At the WC level, FeSn2 (I4/mcm) (spins alternating (001) planes) shows a theoretical band gap of 0.0 eV. According to HSE06 hybrid DFT, rocksalt cadmium sulphide has a theoretical band gap of 1.2 eV. Experimentally, CdS (phase not stated) has a band gap of 2.42 eV (direct, bulk).